First-principles data

Pd4Ni2Si3(010) slab (space group Amm2, no. 38), t_film = 5.3 Å / r²SCAN / density of states within about 0.2 eV of the Fermi energy: 0.296 states/eV per atom
orthorhombic PdSn / PBE / density of states within about 0.2 eV of the Fermi energy: 0.233 states/eV per atom